First-principles data

| crystal | case | theory | remark | r_min(Se–O), charge state q = +2 [Å] | Se dopant offset from the lattice site at q = +2 [Å] | r_min(Se–Si), charge state q = 0 [Å] | Se dopant offset from the lattice site at q = 0 [Å] | r_min(Se–Si), charge state q = -2 [Å] | Se dopant offset from the lattice site at q = -2 [Å] |
|---|---|---|---|---|---|---|---|---|---|
| zircon (ZrSiO4) | Se_O | HSE06 | this charge state isn't settled | 1.82 | 0.72 | 2.10 | 0.49 | 2.44 | 0.33 |